Relaxed structures from a DFT study of interstitial H near the interface of SiO2 on 4H-SiC(1-100)

They can include metastable forms and reference structures, such as a clean host or a free molecule. Learned potentials proposed many of the starting structures, and made any amorphous part.

A periodic cell (C80H5O69Si112, charge -1), relaxed in r2SCAN:
266
Lattice="12.3112 0 0 0 10.0772 0 -0.1149 0.7693 25.09" pbc="T T T"
Si 7.601 5.156 0.201
Si 4.52 5.275 0.188
C 1.47 7.177 0.231
C 4.591 7.183 0.176
H 3.026 10.019 0.177
Si 10.716 5.15 0.312
Si 1.461 5.289 0.304
C 10.672 7.037 0.317
C 7.718 7.054 0.294
Si 6.079 2.683 1.148
Si 3.011 2.779 1.124
C 9.138 4.533 1.135
C 6.054 4.562 1.078
Si 3.037 7.755 1.125
Si 6.138 7.755 1.099
Si 12.232 7.751 1.136
Si 9.17 2.694 1.231
Si 12.276 2.654 1.154
C 12.275 4.54 1.162
C 3.015 4.671 1.189
Si 9.189 7.742 1.216
C 3.026 9.624 1.202
C 6.152 9.644 1.174
C 9.175 9.645 1.186
C 12.216 9.634 1.188
Si 1.478 0.188 2.035
Si 4.577 0.195 2.024
C 1.509 2.084 2.032
C 4.532 2.093 2.015
Si 7.651 0.181 2.093
Si 10.707 0.179 2.092
C 7.618 2.078 2.079
C 10.73 2.075 2.077
Si 3.026 5.246 2.948
Si 6.091 5.209 2.887
Si 9.167 5.208 2.914
Si 12.26 5.199 2.933
C 3.033 7.134 2.923
C 6.119 7.108 2.894
C 12.257 7.099 2.921
C 9.191 7.102 2.975
Si 1.495 2.703 3.814
Si 4.552 2.704 3.802
Si 7.636 2.701 3.832
Si 10.728 2.699 3.834
C 1.49 4.593 3.841
C 4.564 4.593 3.817
C 7.63 4.588 3.811
C 10.713 4.585 3.82
Si 1.487 7.742 3.81
Si 4.579 7.746 3.796
Si 7.647 7.728 3.824
Si 10.732 7.726 3.836
C 1.482 9.631 3.821
C 4.577 9.635 3.813
C 7.653 9.617 3.856
C 10.722 9.616 3.857
Si 3.029 0.179 4.698
Si 6.108 0.181 4.71
Si 9.19 0.176 4.735
Si 12.264 0.18 4.721
C 3.024 2.076 4.706
C 6.095 2.075 4.699
C 9.187 2.074 4.724
C 12.267 2.077 4.716
Si 1.488 5.222 5.613
Si 4.571 5.222 5.588
Si 7.646 5.221 5.59
Si 10.724 5.221 5.596
C 1.493 7.117 5.605
C 4.578 7.119 5.587
C 7.653 7.113 5.605
C 10.736 7.112 5.616
Si 3.026 2.701 6.475
Si 6.109 2.7 6.463
Si 9.196 2.701 6.494
Si 12.262 2.703 6.487
C 3.034 4.592 6.501
C 6.105 4.587 6.472
C 9.192 4.591 6.489
C 12.254 4.592 6.504
Si 3.04 7.737 6.484
Si 6.118 7.74 6.48
Si 9.196 7.738 6.495
Si 12.267 7.738 6.504
C 3.031 9.627 6.484
C 6.117 9.628 6.488
C 9.201 9.627 6.511
C 12.268 9.627 6.502
C 4.572 2.074 7.335
C 1.482 2.076 7.367
C 7.65 2.076 7.36
C 10.737 2.084 7.404
Si 1.492 10.259 7.379
Si 4.574 10.255 7.358
Si 7.659 10.259 7.375
Si 10.739 10.262 7.4
Si 6.111 5.22 8.239
Si 3.041 5.219 8.286
Si 9.199 5.224 8.267
Si 12.252 5.222 8.285
C 3.049 7.114 8.276
C 6.133 7.113 8.253
C 9.203 7.118 8.275
C 12.265 7.116 8.294
Si 1.476 2.695 9.136
Si 4.581 2.701 9.087
Si 7.653 2.704 9.126
C 7.646 4.591 9.104
Si 4.611 7.728 9.149
C 4.586 9.613 9.128
Si 10.742 2.71 9.193
C 1.478 4.585 9.159
C 4.597 4.59 9.174
C 10.719 4.602 9.218
Si 1.504 7.74 9.16
Si 7.666 7.744 9.156
Si 10.724 7.745 9.189
C 1.493 9.627 9.162
C 7.672 9.63 9.151
C 10.75 9.635 9.184
C 3.041 2.045 9.924
C 6.1 2.067 9.965
C 9.187 2.076 10.029
Si 3.052 10.224 10.015
Si 6.12 10.26 10
C -0.024 2.096 10.122
Si -0.028 10.269 10.095
Si 9.21 10.27 10.053
Si 1.477 5.233 10.927
Si 7.641 5.231 10.851
C 1.514 7.124 10.94
C 4.658 7.11 10.938
C 7.676 7.13 10.941
Si 4.641 5.216 10.988
Si 10.714 5.255 11.026
C 10.71 7.148 10.999
Si 3.03 2.696 11.623
Si 6.062 2.673 11.719
Si 9.205 2.682 11.801
C 3.027 4.586 11.754
C 9.117 4.558 11.779
Si 3.105 7.696 11.784
Si -0.032 7.764 11.817
Si 6.171 7.798 11.839
C 3.072 9.566 11.799
C 6.135 9.671 11.768
C 9.221 9.691 11.845
Si -0.019 2.752 11.943
C 6.202 4.546 11.864
C -0.051 4.648 11.941
Si 9.174 7.814 11.877
C -0.016 9.625 11.894
C 4.512 2.087 12.595
C 7.599 2.112 12.636
C 1.61 2.044 12.669
C 10.728 2.085 12.727
Si 1.574 10.214 12.711
Si 4.59 10.273 12.659
Si 7.647 10.323 12.68
Si 10.765 10.288 12.803
O 8.696 4.937 13.152
O 3.272 6.928 13.242
O 12.241 7.109 13.32
Si 7.152 4.445 13.532
Si 2.986 5.334 13.463
O 6.386 7.489 13.466
O 8.979 7.554 13.506
Si 0.076 5.512 13.628
H 10.656 2.473 13.753
O 7.303 2.83 13.89
O 2.13 2.52 13.967
Si 3.776 2.774 14.136
H 4.628 9.816 14.063
O 1.559 5.243 14.204
O 1.769 9.702 14.236
O 7.613 9.711 14.192
O 4.01 4.404 14.324
Si 7.663 8.08 14.342
O 10.857 9.824 14.371
O 11.375 5.115 14.816
O 6.657 5.125 14.871
O 4.247 2.078 15.487
Si 1.819 8.996 15.695
O 2.843 7.731 15.796
O 7.68 7.794 15.927
Si 11.231 9.391 15.898
O 0.29 8.521 15.969
O 11.065 3.084 16.405
Si 11.357 4.679 16.378
Si 6.154 5.169 16.408
O 5.132 6.424 16.479
O 10.019 8.59 16.561
O 11.516 0.6 16.817
O 2.333 10.104 16.77
Si 4.236 2.842 16.92
Si 4.051 7.54 16.889
O 5.521 3.791 16.969
O 2.984 3.858 17.049
O 0.483 4.921 17.124
O 10.165 5.431 17.14
O 4.68 9.05 17.098
Si 8.561 8.346 17.221
O 7.484 5.247 17.267
Si 11.726 2.035 17.45
O 0.973 2.411 17.679
Si 1.571 3.915 17.815
Si 3.641 10.155 17.754
O 4.209 1.59 17.943
O 7.903 9.691 17.868
Si 8.833 5.54 18.06
O 3.369 7.125 18.295
O 8.701 7.155 18.346
O 11.062 2.22 18.9
O 8.917 4.41 19.227
O 3.255 9.609 19.222
O 1.878 4.318 19.344
Si 8.096 10.225 19.436
Si 3.501 8.044 19.647
O 9.673 9.796 19.583
O 7.976 1.808 19.721
O 4.978 7.863 20.2
O 11.852 8.21 20.236
Si 8.604 3.235 20.346
O 7.002 9.387 20.294
Si 11.339 2.189 20.502
O 2.231 7.63 20.553
Si 10.794 9.389 20.685
Si 1.264 4.367 20.842
O 11.659 0.672 20.953
O 0.243 3.128 20.988
O 0.475 5.777 21
Si 0.71 7.385 21.038
O 9.965 2.776 21.107
O 6.786 6.445 21.184
Si 6.348 8.064 21.163
O 7.805 4.068 21.508
O 2.475 4.156 21.933
O 9.925 8.984 21.94
H 7.798 8.312 21.971
Si 7.747 5.575 22.165
O 9.145 6.411 22.352
O 0.61 7.91 22.559
O 5.502 8.299 22.559
Si 9.107 7.979 22.928
O 2.935 8.964 23.139
Si 2.748 4.507 23.488
Si 1.399 8.791 23.637
Si 4.487 8.902 23.61
O 7.266 5.436 23.742
O 0.759 10.306 23.69
O 4.952 10.481 23.749
O 4.093 5.413 23.771
O 7.633 0.912 23.858
O 10.481 0.885 23.89
O 1.453 5.411 23.898
H 10.666 5.458 24.007
O 10.428 8.127 24.014
O 7.849 8.278 24.026
Si 11.967 1.038 24.559
Si 6.157 1.101 24.559
Si 9.056 1.198 24.603
O 2.849 3.257 24.567
O -0.102 2.658 24.768
O 5.937 2.711 24.765
O 9.064 2.821 24.826

A periodic cell (C80H5O69Si112, charge -1), relaxed in r2SCAN:
266
Lattice="12.3112 0 0 0 10.0772 0 -0.1149 0.7693 25.09" pbc="T T T"
Si 7.619 5.195 0.189
Si 4.52 5.275 0.199
C 1.467 7.181 0.224
C 4.561 7.162 0.189
H 3.038 10.017 0.183
Si 1.465 5.293 0.307
Si 10.726 5.155 0.362
C 7.704 7.037 0.35
C 10.736 7.041 0.355
C 6.065 4.556 1.045
Si 6.148 7.782 1.034
Si 6.083 2.678 1.13
Si 3.013 2.782 1.127
Si 3.036 7.751 1.129
Si 9.175 2.714 1.239
Si 12.281 2.654 1.164
C 12.287 4.54 1.176
C 9.139 4.557 1.153
C 3.012 4.668 1.192
Si 9.191 7.766 1.157
Si 12.265 7.76 1.169
C 3.032 9.624 1.21
C 12.222 9.64 1.194
C 6.149 9.671 1.209
C 9.181 9.668 1.173
Si 1.487 0.193 2.042
Si 4.581 0.204 2.038
C 1.512 2.086 2.037
C 4.532 2.102 2.013
Si 7.65 0.193 2.096
Si 10.708 0.19 2.094
C 7.627 2.091 2.074
C 10.734 2.087 2.084
Si 6.088 5.239 2.873
Si 9.161 5.23 2.92
Si 12.266 5.206 2.948
C 3.023 7.138 2.931
C 6.082 7.129 2.909
C 9.19 7.122 2.94
C 12.265 7.107 2.941
Si 3.026 5.253 2.951
Si 1.497 2.709 3.818
Si 4.553 2.714 3.797
Si 7.636 2.716 3.826
Si 10.727 2.711 3.839
C 1.492 4.598 3.849
C 4.565 4.601 3.812
C 7.626 4.603 3.808
C 10.712 4.598 3.824
Si 1.49 7.749 3.825
Si 7.626 7.735 3.799
Si 10.722 7.736 3.828
Si 4.574 7.752 3.805
C 1.481 9.638 3.829
C 4.569 9.645 3.827
C 7.655 9.628 3.857
C 10.72 9.626 3.857
Si 3.028 0.188 4.705
Si 6.107 0.189 4.708
Si 9.186 0.185 4.735
Si 12.262 0.188 4.723
C 3.025 2.084 4.708
C 6.096 2.085 4.695
C 9.185 2.085 4.724
C 12.266 2.086 4.72
Si 1.488 5.23 5.618
Si 4.57 5.233 5.584
Si 7.641 5.234 5.583
Si 10.721 5.231 5.597
C 1.491 7.124 5.617
C 4.567 7.128 5.601
C 7.653 7.124 5.596
C 10.729 7.121 5.613
Si 3.025 2.709 6.473
Si 6.108 2.709 6.457
Si 9.193 2.711 6.492
Si 12.26 2.711 6.487
C 3.035 4.599 6.503
C 6.104 4.596 6.47
C 9.188 4.6 6.488
C 12.252 4.6 6.506
Si 3.036 7.745 6.494
Si 6.116 7.747 6.474
Si 9.19 7.747 6.49
Si 12.261 7.746 6.504
C 3.026 9.635 6.492
C 6.116 9.636 6.489
C 9.198 9.636 6.512
C 12.263 9.634 6.505
C 4.572 2.081 7.333
C 1.479 2.084 7.367
C 7.648 2.084 7.359
C 10.734 2.092 7.405
Si 1.488 10.267 7.38
Si 4.573 10.263 7.357
Si 7.656 10.266 7.374
Si 10.735 10.27 7.4
Si 6.11 5.228 8.234
Si 3.04 5.227 8.285
Si 9.196 5.233 8.263
Si 12.249 5.23 8.284
C 3.045 7.121 8.286
C 6.132 7.12 8.253
C 9.199 7.126 8.276
C 12.26 7.123 8.297
Si 1.474 2.702 9.132
Si 4.581 2.707 9.082
Si 7.652 2.71 9.123
C 7.644 4.598 9.103
Si 4.61 7.735 9.147
C 4.584 9.619 9.131
Si 10.739 2.717 9.19
C 1.476 4.592 9.158
C 4.597 4.597 9.174
C 10.716 4.609 9.217
Si 1.499 7.747 9.161
Si 7.664 7.751 9.157
Si 10.719 7.752 9.189
C 1.487 9.634 9.166
C 7.669 9.636 9.154
C 10.745 9.642 9.187
C 3.039 2.05 9.919
C 6.099 2.072 9.964
C 9.184 2.081 10.028
Si 3.048 10.23 10.013
Si 6.118 10.265 10
C -0.027 2.103 10.12
Si -0.034 10.276 10.093
Si 9.206 10.276 10.055
Si 7.642 5.238 10.847
Si 1.476 5.24 10.921
C 1.51 7.131 10.942
C 4.658 7.116 10.939
C 7.675 7.136 10.948
Si 4.641 5.223 10.983
Si 10.713 5.262 11.021
C 10.706 7.155 11.004
Si 3.027 2.703 11.613
Si 6.062 2.678 11.713
C 3.027 4.59 11.749
Si 9.203 2.687 11.796
C 9.118 4.563 11.775
Si 3.103 7.7 11.78
Si -0.035 7.771 11.817
Si 6.168 7.802 11.843
C 3.066 9.571 11.801
C 6.132 9.676 11.772
Si -0.022 2.76 11.936
C 6.203 4.551 11.864
C -0.051 4.655 11.935
Si 9.17 7.819 11.885
C -0.025 9.633 11.897
C 9.216 9.696 11.852
C 4.51 2.091 12.585
C 7.597 2.116 12.636
C 1.608 2.055 12.659
C 10.726 2.093 12.726
Si 1.566 10.227 12.7
Si 4.585 10.278 12.656
Si 7.642 10.328 12.684
Si 10.758 10.297 12.806
O 8.701 4.943 13.149
O 3.277 6.927 13.236
O 12.244 7.116 13.322
Si 7.158 4.448 13.521
Si 2.989 5.335 13.454
O 6.381 7.498 13.476
O 8.974 7.564 13.521
Si 0.083 5.517 13.616
H 10.654 2.486 13.75
O 7.305 2.836 13.891
O 2.127 2.527 13.96
Si 3.774 2.776 14.118
H 4.62 9.827 14.062
O 1.562 5.247 14.2
O 1.736 9.737 14.237
O 7.606 9.72 14.203
O 4.014 4.404 14.32
Si 7.657 8.089 14.352
O 10.835 9.846 14.386
O 11.38 5.117 14.804
O 6.684 5.127 14.871
O 4.245 2.067 15.466
O 2.814 7.739 15.727
Si 1.785 9.001 15.673
O 7.667 7.808 15.948
Si 11.209 9.399 15.905
O 0.262 8.518 15.962
O 11.091 3.061 16.365
Si 11.361 4.661 16.353
Si 6.141 5.164 16.387
O 5.109 6.413 16.424
O 9.994 8.615 16.589
Si 4.028 7.536 16.798
O 2.306 10.081 16.778
O 11.512 0.586 16.856
Si 4.23 2.835 16.891
O 5.514 3.785 16.951
O 2.978 3.851 17.014
O 4.667 9.041 17.028
O 0.472 4.909 17.129
O 10.141 5.383 17.103
O 7.441 5.265 17.293
Si 8.552 8.312 17.253
Si 11.737 2.039 17.442
O 0.985 2.402 17.681
Si 3.643 10.146 17.712
Si 1.579 3.91 17.802
O 4.204 1.58 17.916
Si 8.827 5.494 18.041
O 7.873 9.603 18.005
O 3.319 7.118 18.197
O 8.735 7.108 18.358
O 11.064 2.278 18.885
O 8.915 4.336 19.181
O 3.327 9.58 19.197
O 1.927 4.311 19.323
Si 3.575 8.003 19.538
Si 8.201 10.162 19.531
O 9.802 9.808 19.558
O 8.011 1.736 19.799
O 5.134 7.781 19.891
O -0.084 8.34 19.999
Si 8.627 3.208 20.351
Si 11.376 2.239 20.482
Si 11.064 9.391 20.501
O 2.474 7.55 20.606
O 7.26 9.269 20.552
Si 1.31 4.409 20.819
O 11.775 0.723 20.886
O 0.555 5.845 20.921
O 0.243 3.211 20.972
Si 0.898 7.432 20.966
Si 6.25 8.043 21.043
O 9.99 2.769 21.117
O 7.033 6.638 21.267
O 7.823 4.108 21.463
O 10.341 8.662 21.693
O 2.496 4.184 21.925
Si 7.896 5.591 22.171
O 9.387 6.273 22.265
O 5.348 8.311 22.342
O 0.702 7.969 22.466
Si 9.61 7.815 22.814
H 8.295 8.386 23.084
O 2.97 8.997 23.178
Si 2.753 4.52 23.493
Si 1.432 8.808 23.634
Si 4.54 8.875 23.62
O 7.38 5.476 23.708
O 0.764 10.313 23.684
O 5.013 10.448 23.725
O 7.677 0.965 23.828
O 4.097 5.422 23.769
O 10.492 0.868 23.871
O 1.452 5.423 23.892
O 10.667 8.105 24.029
H 10.669 5.474 24.055
O 6.843 8.622 24.49
Si 11.976 1.036 24.564
Si 6.201 1.061 24.57
Si 9.078 1.234 24.598
O 2.843 3.266 24.564
O -0.107 2.657 24.773
O 5.952 2.684 24.758
O 9.114 2.855 24.825

A periodic cell (C80H5O69Si112, net moment 1 μB), relaxed in r2SCAN:
266
Lattice="12.3112 0 0 0 10.0772 0 -0.1149 0.7693 25.09" pbc="T T T"
Si 7.707 5.058 0.149
Si 4.516 5.307 0.181
C 7.997 6.865 0.249
C 1.448 7.193 0.204
C 4.469 7.218 0.172
H 3 10.054 0.184
Si 10.759 5.129 0.35
Si 1.469 5.303 0.299
C 10.77 7.016 0.359
C 6.089 4.596 1.018
Si 6.083 2.703 1.128
Si 3.007 2.81 1.119
Si 2.97 7.785 1.125
Si 5.915 7.898 1.11
Si 12.283 2.65 1.16
Si 9.194 2.667 1.244
C -0.005 4.534 1.176
C 9.193 4.495 1.151
C 3.022 4.696 1.183
Si 9.284 7.744 1.215
Si 12.273 7.762 1.169
C 9.165 9.635 1.191
C 12.21 9.639 1.191
C 3.003 9.655 1.209
C 6.086 9.732 1.213
Si 1.467 0.211 2.048
C 1.514 2.099 2.033
C 4.526 2.147 2.008
Si 7.633 0.194 2.103
Si 10.708 0.177 2.107
Si 4.533 0.263 2.052
C 7.621 2.09 2.069
C 10.743 2.064 2.087
Si 6.109 5.239 2.847
C 6.119 7.148 2.836
Si 9.183 5.21 2.917
Si 12.278 5.206 2.948
Si 3.031 5.269 2.946
C 12.275 7.109 2.938
C 3.023 7.158 2.919
C 9.215 7.107 2.968
Si 1.5 2.72 3.819
Si 4.557 2.739 3.801
Si 7.638 2.718 3.826
Si 10.735 2.707 3.842
C 1.504 4.608 3.845
C 4.582 4.628 3.796
C 7.634 4.61 3.793
C 10.727 4.593 3.822
Si 7.655 7.748 3.8
Si 1.493 7.76 3.831
Si 4.57 7.775 3.792
C 1.48 9.649 3.829
C 4.565 9.664 3.819
Si 10.745 7.735 3.851
C 7.651 9.633 3.854
C 10.723 9.623 3.865
Si 3.025 0.202 4.712
Si 6.105 0.202 4.713
Si 9.19 0.19 4.739
Si 12.265 0.194 4.732
C 3.031 2.098 4.703
C 6.098 2.096 4.69
C 9.187 2.089 4.719
C 12.273 2.09 4.718
Si 1.498 5.237 5.619
Si 4.582 5.243 5.579
Si 7.65 5.238 5.58
Si 10.733 5.231 5.601
C 1.5 7.132 5.614
C 4.585 7.14 5.574
C 7.655 7.129 5.581
C 10.743 7.121 5.621
Si 3.033 2.719 6.476
Si 6.114 2.716 6.461
Si 9.198 2.715 6.494
Si 12.268 2.717 6.49
C 3.047 4.609 6.494
C 6.112 4.605 6.462
C 9.195 4.604 6.481
C 12.263 4.605 6.503
Si 3.046 7.755 6.488
Si 6.125 7.758 6.472
Si 9.198 7.752 6.49
Si 12.272 7.752 6.513
C 3.032 9.644 6.489
C 6.12 9.645 6.485
C 9.202 9.64 6.509
C 12.269 9.64 6.507
C 4.579 2.089 7.33
C 1.488 2.091 7.364
C 7.654 2.09 7.356
C 10.74 2.098 7.401
Si 1.495 10.273 7.385
Si 4.578 10.271 7.361
Si 7.661 10.273 7.377
Si 10.74 10.275 7.403
Si 6.118 5.234 8.234
C 6.139 7.127 8.243
Si 3.05 5.233 8.283
Si 9.203 5.237 8.263
Si 12.258 5.235 8.286
C 3.057 7.128 8.274
C 9.205 7.13 8.269
C 12.27 7.127 8.296
Si 1.482 2.707 9.134
Si 4.588 2.713 9.085
Si 7.658 2.715 9.125
C 7.651 4.603 9.098
Si 4.619 7.741 9.146
C 4.591 9.625 9.128
Si 10.746 2.722 9.191
C 1.487 4.597 9.153
C 4.605 4.603 9.169
C 10.723 4.614 9.212
Si 1.51 7.752 9.16
Si 7.671 7.756 9.155
Si 10.726 7.757 9.189
C 1.495 9.639 9.164
C 7.675 9.641 9.15
C 10.751 9.646 9.184
C 3.047 2.055 9.918
C 6.106 2.077 9.962
C 9.191 2.086 10.026
Si 3.056 10.235 10.015
Si 6.125 10.271 10.002
C -0.02 2.108 10.116
Si -0.027 10.28 10.094
Si 9.212 10.28 10.056
Si 7.648 5.242 10.847
Si 1.486 5.244 10.92
C 1.52 7.135 10.937
C 4.666 7.12 10.933
C 7.681 7.14 10.941
Si 4.649 5.227 10.983
Si 10.72 5.265 11.02
C 10.713 7.158 10.998
Si 3.035 2.706 11.616
Si 6.068 2.681 11.715
C 3.036 4.594 11.747
Si 9.21 2.69 11.798
C 9.125 4.566 11.773
Si 3.112 7.704 11.78
Si -0.028 7.774 11.813
Si 6.175 7.806 11.839
C 3.074 9.575 11.799
C 6.139 9.679 11.77
C 9.222 9.7 11.848
Si -0.015 2.763 11.937
C 6.21 4.555 11.86
C -0.042 4.658 11.928
Si 9.177 7.822 11.882
C -0.018 9.636 11.893
C 4.517 2.094 12.586
C 7.604 2.119 12.636
C 1.614 2.055 12.659
C 10.734 2.095 12.724
Si 1.573 10.227 12.701
Si 4.593 10.281 12.657
Si 7.649 10.33 12.685
Si 10.764 10.299 12.805
O 8.705 4.947 13.146
O 3.288 6.932 13.234
O -0.06 7.118 13.315
Si 7.163 4.452 13.522
Si 2.999 5.339 13.455
O 6.387 7.496 13.469
O 8.98 7.563 13.514
Si 0.092 5.519 13.609
H 10.662 2.488 13.749
O 7.309 2.839 13.888
O 2.132 2.529 13.959
Si 3.779 2.777 14.122
H 4.627 9.826 14.062
O 1.57 5.251 14.196
O 1.744 9.723 14.233
O 7.612 9.717 14.201
O 4.02 4.405 14.32
Si 7.662 8.086 14.347
O 10.838 9.84 14.38
O 11.386 5.109 14.789
O 6.681 5.13 14.869
O 4.244 2.064 15.469
O 2.815 7.728 15.745
Si 1.785 8.99 15.672
O 7.669 7.795 15.941
Si 11.211 9.393 15.9
O 0.261 8.508 15.957
Si 11.367 4.658 16.339
O 11.093 3.06 16.36
Si 6.142 5.157 16.387
O 5.112 6.409 16.438
O 9.989 8.623 16.589
O 11.523 0.581 16.846
Si 4.03 7.528 16.815
O 2.302 10.078 16.772
Si 4.233 2.83 16.896
O 5.52 3.776 16.952
O 2.987 3.854 17.02
O 0.477 4.909 17.116
O 10.148 5.39 17.08
O 4.662 9.035 17.054
Si 8.549 8.302 17.246
O 7.446 5.255 17.287
Si 11.744 2.034 17.429
O 0.99 2.402 17.673
Si 3.63 10.144 17.716
Si 1.58 3.911 17.792
O 4.196 1.575 17.922
Si 8.837 5.487 18.02
O 7.847 9.58 18.001
O 3.336 7.104 18.222
O 8.739 7.098 18.353
O 11.072 2.261 18.876
O 8.939 4.319 19.154
O 3.287 9.58 19.2
O 1.911 4.313 19.32
O 9.776 9.793 19.549
Si 8.178 10.149 19.517
Si 3.529 8.009 19.556
O 7.999 1.722 19.78
O 5.062 7.808 20.012
O 12.155 8.293 20.006
Si 8.637 3.189 20.311
Si 11.378 2.216 20.47
Si 11.024 9.377 20.501
O 2.409 7.545 20.602
O 7.244 9.261 20.561
Si 1.296 4.39 20.812
O 11.763 0.696 20.879
O 0.516 5.811 20.937
O 0.252 3.174 20.978
Si 0.84 7.4 20.962
O 9.988 2.748 21.1
Si 6.243 8.048 21.085
O 7.003 6.627 21.294
O 7.826 4.094 21.417
O 10.284 8.696 21.717
O 2.494 4.19 21.918
Si 7.885 5.555 22.149
O 9.352 6.285 22.295
O 0.643 7.947 22.466
O 5.46 8.334 22.475
Si 9.57 7.828 22.826
H 8.25 8.408 23.068
O 2.92 9.002 23.102
Si 2.754 4.54 23.476
Si 1.384 8.806 23.604
Si 4.458 8.919 23.592
O 7.383 5.344 23.686
O 0.737 10.314 23.671
O 4.961 10.478 23.74
O 4.095 5.46 23.754
O 10.464 0.846 23.878
O 7.624 0.856 23.885
O 1.454 5.44 23.885
H 10.702 5.469 24.035
O 10.621 8.121 24.046
Si 11.953 1.035 24.559
Si 6.145 1.111 24.572
Si 9.05 1.181 24.61
O 2.854 3.293 24.558
O 5.95 2.727 24.741
O 12.188 2.654 24.768
O 9.068 2.801 24.829
O 6.829 8.378 24.917
